Na(CH$_{4}$ON$_{2}$)Cl·H$_{2}$O in #5, n-type carriers; HSE06 with spin–orbit coupling; thermopower S with 1e+18 carriers/cm³ at 600 K: -512 μV K⁻¹; thermopower S with 1e+19 carriers/cm³ at 600 K: -316 μV K⁻¹; thermopower S with 1e+20 carriers/cm³ at 600 K: -138 μV K⁻¹